DFT results

compound; space group; case; functional; remark; E_vac − E_F [eV]
Hf2TaGe2; P4/mbm; (101) face, film thickness 9.8 Å; GAM; -; 3.75
LaFe2Si; -; (11-20) surface slab, thickness t ≈ 8 Å (ordered-cell indices); DFT-r2SCAN; doubtful; 3.50
CaPtAuAl2; P4/nmm; (100) face, film thickness 8.6 Å; DFT-HSE06; -; 3.86
CaRhGa3; I4mm; (100) face, film thickness 8.4 Å; optB88-vdW; -; 3.63
YFePdSi2; I-4m2; (100) face, film thickness 9.9 Å; HISS; doubtful; 4.28
TiWMoAl; F-43m; (110) face, film thickness 8.8 Å; SOGGA; -; 4.58
Ta4GeSi; -; (101) surface slab, thickness ≈ 8 Å; BEEF-vdW; -; 4.27
Ta2Mo3S10; -; neutral point defect S_Mo (site 3 of 3) in a sheet, calculated in a cell of 30 atoms; DFT-r2SCAN; -; 5.87
Ni4Zn; R-3m; (10-11) face, film thickness 6.5 Å; DFT-HSE06; doubtful: the cells may be in different spin or electronic states, so their differences needn't come from the stated change; 4.21
Nb2WMo2S10; -; point defect Re_Mo (site 2 of 2) in a sheet, site fraction 1/4; r2SCAN+D3(BJ)-ATM; -; 5.98
PdAl3; Pnma; (100) face, film thickness 13.4 Å; DFT-PBEsol; -; 4.20
WSb2S; C2/m; (110) face, film thickness 15.6 Å; N12; -; 4.14
VCoNi2Si5; Imm2; (100) surface, 5.7 Å film; vdW-DF3-opt2; -; 4.97
Ag2CuSnTe4; I-42m; (100) surface, 9.2 Å film; DFT-HSE06; -; 5.11
NbAu4; -; (0001) surface slab, ~12 Å thick ({111} of the parent cubic lattice); MGGAC; -; 4.86
GdPdSb; P6_3mc; (10-10) face, film thickness 15.8 Å; DFT-HSE06; -; 4.35
Ru3PtGa4; R-3m; (10-10) face, film thickness 6.1 Å; r2SCAN+D3(BJ); -; 4.60
Y3FeAg; P2_1/m; (010) face, film thickness 5.7 Å; DFT-HSE06; -; 2.84
Ta5Pd; Cmmm; (100) surface, 9.2 Å film; DFT-PBEsol; -; 4.63
Pd4NiIn5; P4/mmm; (101) face, film thickness 12.6 Å; r2SCAN+rVV10; -; 4.49
PdNb2S2Se4; C2/m; ultrathin sheet, 1-layer-thick film; rVV10; -; 5.48
HfPd2Au6; -; (100) film, about 12 Å thick (on the ordered crystal's own axes); DFT-PBEsol; -; 4.75
MgTaNi2; P4/mmm; (110) face, film thickness 4.3 Å; DFT-r2SCAN; -; 4.18
Sc3RuPt2; -; (10-10) surface slab, ~12 Å slab cut parallel to {211} of the cubic parent structure, with Pd occupying the outermost Pt sites; rVV10; -; 3.68
Au5Cu4Ge; P4/mmm; (101) surface, 12.2 Å film; DFT-PBEsol; -; 4.73
VPd3Cu2; -; (101) surface slab, ~13 Å thick ({301} of the parent tetragonal lattice), outermost Cu replaced by Au; DFT-r2SCAN; -; 4.72
MgY3Pd2CuAl2; Amm2; (010) surface, 6.2 Å film; DFT-HSE06; -; 2.81
PtAu2; P-3m1; (11-20) face, film thickness 5.7 Å; GAM; -; 4.91
TaSn2; P6_422; (0001) face, film thickness 14.8 Å; r2SCAN+SOC; -; 4.30
Hf3Si2; P4/mbm; (100) face, film thickness 14.0 Å; DFT-PBEsol; -; 3.90
D019 WIr3; P63/mmc; (10-11) surface, 9.7 Å film; DFT (LDA); -; 4.93
Ba2In; Pnma; (100) face, film thickness 15.7 Å; DFT-PBEsol; -; 2.31